DFT results

Task: estimate the r²SCAN result for Al$_2$AgNi [R3m, no. 160] (+3% (0001) biaxial strain, out-of-plane dimension fixed).
Answer: electronic density of states near the Fermi level (within about 0.2 eV) 0.500 states/eV per atom and average Fermi velocity 5.461 10⁵ m/s

Q: What does PBE give for C15 Co$_2$Nb (biaxial ε$_∥$ = -1.5%, (001) plane)?
A: The electronic density of states near the Fermi level (within about 0.2 eV) is 1.602 states/eV per atom, the maximum site-projected spin moment is 0.002 Bohr magnetons, the energy difference ΔE with respect to the unstrained lattice is 7.137 meV/atom and the mean in-plane normal stress in the tension-positive convention is -5.872 GPa.

Task: estimate the PBEsol+D3(BJ) result for GaInNSb [R3m, no. 160].
Answer: electronic density of states near the Fermi level (within about 0.2 eV) 0.236 states/eV per atom

Task: estimate the PBE result for WTa$_2$GeSi$_4$ [Pmm2, no. 25].
Answer: electronic density of states near the Fermi level (within about 0.2 eV) 0.494 states/eV per atom